We ran r2SCAN meta-GGA on the C2CrNb (11-20) surface in #187 (thickness t = 7.3 Å) (remark: doubtful) and found that its electronic DOS in a window of about ±0.2 eV centered on the Fermi energy is 0.745 states/eV per atom. When the B33 NiZr (001) surface (thickness t = 8.0 Å) is calculated with r2SCAN meta-GGA, the electronic DOS in a window of about ±0.2 eV centered on the Fermi energy is 0.821 states/eV per atom. When a (11-20)-oriented film of lithium metal (thickness of about 8 Å, with substitution of the outermost Li by Ag) is calculated with DFT-LDA, the electronic DOS in a window of about ±0.2 eV centered on the Fermi energy is 0.348 states/eV per atom. When the Fe2GaN (100) surface in #4 (thickness t = 12.2 Å) is calculated with DFT (PBE) (remark: doubtful), the electronic DOS in a window of about ±0.2 eV centered on the Fermi energy is 0.668 states/eV per atom, the spin polarization ratio near the Fermi energy is -39.98 % and the highest spin moment of any atom is 2.355 μ_B. When the rock-salt tin arsenide (001) surface (thickness t = 14.3 Å) is calculated with DFT (PBEsol) (remark: doubtful), the electronic DOS in a window of about ±0.2 eV centered on the Fermi energy is 0.424 states/eV per atom. When a two-dimensional structure of Pt3Se8V in #164 (1-layer slab) is calculated with PW91, the electronic DOS in a window of about ±0.2 eV centered on the Fermi energy is 0.323 states/eV per atom, the spin polarization ratio near the Fermi energy is 79.26 % and the highest spin moment of any atom is 1.178 μ_B. When the L12 PdPt3 (111) surface (thickness t = 6.9 Å) is calculated with DFT (PBE), the electronic DOS in a window of about ±0.2 eV centered on the Fermi energy is 2.176 states/eV per atom. When the (11-20) surface of CuPt-ordered Ga2AsSb in R3m (6.3 Å film) is calculated with DFT (PBEsol) (remark: doubtful), the electronic DOS in a window of about ±0.2 eV centered on the Fermi energy is 0.070 states/eV per atom.